Calculated properties

DFT-PBEsol gives a Bi dopant on a W site (next to 5 S and 1 Te) in a sheet of ordered WS1.5Te0.5 (1 out of 12) a substitution energy of 4.73 eV.

DFT (LDA) predicts that a Cu dopant on an Ag site in SnAg2BeTe4 (No. 121) (1 out of 8) (remark: doubtful: it includes the strain energy of another functional's geometry) has a substitution energy of -0.17 eV.

DFT (r2SCAN) predicts that In substituting for Si in Si2GeSn (Fmm2) (1 in 16) (remark: doubtful) has a substitution energy of 0.22 eV.

PET-OMat-S (machine-learned potential) gives Al substituting for Ti (site 1 of 2) in HfTi4Se8Te2 (P-3m1) (1 in 12) (remark: doubtful: it includes the strain energy of another functional's geometry) a substitution energy of 1.71 eV.

DFT (r2SCAN) predicts that a P dopant on a Te site (site 2 of 2) in Sn2AsTe (No. 164) (1 out of 9) has a substitution energy of 0.72 eV.

hybrid DFT (HSE06) gives an Ag dopant on a Cu site in CuPd6Pt (No. 123) (1 out of 4) (remark: doubtful: it includes the strain energy of another functional's geometry) a substitution energy of 0.36 eV.

DFT (r2SCAN) gives a Ge dopant on an Al site (5-fold site) in Al6CoLa (No. 123) (1 out of 24) a substitution energy of -0.70 eV.

DFT (r2SCAN) gives an I dopant on a Te site in ordered Mg0.5Cd0.5S0.75Te0.25 (No. 160) (1 out of 4) (remark: doubtful) a substitution energy of 0.77 eV.